| formula | symmetry | functional | computed energy gap [eV] |
|---|---|---|---|
| Ta5WCo6 | Immm | HSEsol | 0.00 |
| InB6As3Sb4 | R3m | GGA-PBEsol | 0.00 |